r2SCAN with half a core hole run on amorphous In-Ga-O with In:Ga = 1:1, O atom (neighbours Ga at 1.82 Å (which has 4 O), Ga at 1.84 Å (4 O), In at 2.24 Å (6 O); 1.98 Å from the defect) at an O vacancy (charge +2; the missing O was bonded to 1 In and 2 Ga; nearest metals Ga at 2.2 Å, Ga at 2.3 Å, In at 2.5 Å, Ga at 2.8 Å and Ga at 3.6 Å) (remark: such values missed their lab check; a learned potential made the glass) finished: shift of the onset of the O K-edge absorption (relative to the same atom without the defect) = -0.02 eV, shift of the centroid of the O K-edge absorption (relative to the same atom without the defect) = -0.23 eV